Computed values

Compound, Symmetry, Theory, Remark, Alloy formation enthalpy from the Cm parent compounds Zn4Se3Te and Mg4Se3Te [meV atom⁻¹]
Mg3ZnSe3Te, No. 1, DFT (PBE), doubtful: it includes the strain energy of another functional's geometry, -1.601